Calculated properties

The point defect O$_\text{i}$ in zinc-blende Ge$_{0.5}$Si$_{0.5}$ (ordered model, neutral, 1e20 defects/cm³) was studied in PBEsol (partly with r2SCAN force constants) + T-matrix and Boltzmann transport (remark: the same calculation in r2SCAN missed its lab check; from a small supercell, whose images affect the defect strongly; the real, disordered material conducts heat much less well; rough, as an atom is too loosely held to be harmonic), where its lattice thermal conductivity at 300 K (free paths limited by boundaries to 20 nm) equals 7.93 W/(m K), its lattice thermal conductivity at 300 K (free paths limited by boundaries to 100 nm) equals 17.3 W/(m K) and its lattice thermal conductivity at 300 K (free paths limited by boundaries to 1000 nm) equals 34.5 W/(m K).
The point defect Mo$_\text{Ga}$ in ZB GaAs (charge -1, no free-carrier scattering, 1e20 defects/cm³) was studied in HSE06 (partly with r2SCAN force constants) + T-matrix and Boltzmann transport (remark: the same calculation in r2SCAN missed its lab check on dopants that give free carriers; the defect's scattering is probably a little low; the change in the bonds probably reaches beyond the atoms calculated; from a small supercell, whose images affect the defect strongly), where its lattice thermal conductivity at 300 K (with only the defect's force-constant change) equals 38.9 W/(m K).
Within r2SCAN + T-matrix and Boltzmann transport, the point defect Zn$_\text{Si}$ in 4H-SiC (#186) (4H polytype, hexagonal (h) Si site, neutral, 2 unpaired electrons, 1e20 defects/cm³) (remark: this method missed its lab check; leaves out scattering by the defect's spin or reorientation; rough, as its electronic state depends on the k-points) is found to have a lattice thermal conductivity at 300 K (perpendicular to c) of 179 W/(m K) and a lattice thermal conductivity at 300 K (along c) of 160 W/(m K).
P on O's site in bixbyite In2O3 (Ia-3) (charge +1, P relaxed off the site, no free-carrier scattering) was studied in HSE06 (partly with r2SCAN force constants) + T-matrix and Boltzmann transport (remark: the same calculation in r2SCAN missed its lab check on dopants that give free carriers; the defect's scattering is probably a little low), where its lattice thermal conductivity at 300 K (1e17 defects/cm³) equals 12.8 W/(m K), its lattice thermal conductivity at 300 K (1e18 defects/cm³) equals 12.7 W/(m K), its lattice thermal conductivity at 300 K (1e19 defects/cm³) equals 12.4 W/(m K), its lattice thermal conductivity at 300 K (1e20 defects/cm³) equals 10.2 W/(m K) and its lattice thermal conductivity at 300 K (1e21 defects/cm³) equals 5.81 W/(m K).
The point defect Sb$_\text{Ga}$ in zinc-blende GaP (neutral, 1e20 defects/cm³) was studied in r2SCAN + T-matrix and Boltzmann transport (remark: this method missed its lab check; its structure depends on the supercell's size), where its lattice thermal conductivity at 300 K (free paths limited by boundaries to 20 nm) equals 5.63 W/(m K), its lattice thermal conductivity at 300 K (free paths limited by boundaries to 100 nm) equals 10.3 W/(m K) and its lattice thermal conductivity at 300 K (free paths limited by boundaries to 1000 nm) equals 14.7 W/(m K).
Within PBEsol (partly with r2SCAN force constants) + T-matrix and Boltzmann transport, the point defect Bi$_\text{In}$ in cubic InP (#216) (neutral, 1e20 defects/cm³) (remark: the same calculation in r2SCAN missed its lab check; from a small supercell, whose images affect the defect strongly) is found to have a lattice thermal conductivity at 300 K (with only the defect's mass change) of 24.6 W/(m K) and a lattice thermal conductivity at 300 K (with only the defect's force-constant change) of 19.4 W/(m K).
Within PBEsol (partly with r2SCAN force constants) + T-matrix and Boltzmann transport, the point defect H$_\text{Ge}$ in Ge-I (charge -3, H relaxed off the site, like an interstitial beside a vacancy, no free-carrier scattering, 1e20 defects/cm³) (remark: the same calculation in r2SCAN missed its lab check on dopants that give free carriers; rough, as its electronic state depends on the k-points; the host's gap nearly or wholly closes in this functional; rough, as an atom is too loosely held to be harmonic; sensitive to a small gap between the defect's levels) is found to have a lattice thermal conductivity at 300 K (with only the defect's mass change) of 42.8 W/(m K) and a lattice thermal conductivity at 300 K (with only the defect's force-constant change) of 12.3 W/(m K).
The point defect Fe$_\text{Zn}$ in zinc indium gallium oxide (ZnInGaO$_4$) (#160) (ordered model, charge +1, 5 unpaired electrons, no free-carrier scattering, 1e20 defects/cm³) was studied in r2SCAN + T-matrix and Boltzmann transport (remark: this method missed its lab check on dopants that give free carriers; the defect's scattering is probably a little low; leaves out scattering by the defect's spin or reorientation; the real, disordered material conducts heat much less well), where its lattice thermal conductivity at 300 K (perpendicular to c) equals 26.0 W/(m K) and its lattice thermal conductivity at 300 K (along c) equals 19.2 W/(m K).